DFT results

We ran SevenNet-0 (machine-learned potential) on orthorhombic YSc₂N₃ (Immm) and found that its bulk elastic modulus is 199 GPa.

We ran GGA-PBE on the (100) surface of GeSi5 (I-4m2) (3.9 Å film, hydrogen-capped) and found that its CBM depth below vacuum is 2.80 eV.

We ran PET-OMAD-S+D3(BJ) (machine-learned potential) on trigonal ScGaS₃ (P3m1) and found that its formation enthalpy is -1.42 eV per atom.

We ran GGA-PBEsol on an orthorhombic ordered TaAs₀.₅P₀.₅(010) slab (Imm2) (d_slab = 6.8 Å) and found that its WF is 4.83 eV.

When WTiO4 (Cmmm) is calculated with GGA-PBE, the formation enthalpy is -2.42 eV per atom.

We ran LDA on a sheet of monoclinic CuNi₃I₈ (C2/m) (2 layers thick) and found that its near-Fermi-level density of states (DOS, window half-width ≈ 0.2 eV) is 0.709 states/eV per atom, its spin polarization near the Fermi level is 33.47 % and its max. atomic spin moment ms is 1.061 μB.

We ran LDA on the (100) surface of In3PAsSb (Imm2) (6.5 Å film) and found that its CBM depth below vacuum is 4.76 eV.

We ran MACE-MPA-0 (machine-learned potential) on monoclinic ordered Hf₀.₅Ti₀.₅Si₀.₅Ge₀.₅ (Pm) and found that its lowest q = 0 optical phonon frequency ν_opt (minus sign if imaginary) is 96.91 cm⁻¹.

When hexagonal TiNbFe₄ (P6₃mc) is calculated with PET-OMat-S (machine-learned potential), the V/N is 12.9 Å³ per atom.

As measured, bulk SiO2 (phase not stated) has a band gap of 9.0 eV (300 K). When an α-cristobalite silicon(IV) oxide(001) slab (P4₁2₁2) (d_slab = 8.6 Å) is calculated with HSE06@PBE, the theoretical band gap is 5.61 eV.

We ran GGA-PBEsol on a neutral vacant Si site (site 3 of 11) in monoclinic GeSi₁₁ (Cm) (Si-rich environment, 36 atoms per supercell) (remark: doubtful) and found that its energy of formation is 3.12 eV.

We ran GGA-PBE on the (100) surface of ZrO2 (P42/nmc) (12.7 Å film) and found that its mean distance to the closest neighbouring atom is 2.064 angstrom, its z_max − z_min of the slab's atomic positions is 11.17 angstrom and its smallest interatomic separation is 2.028 angstrom.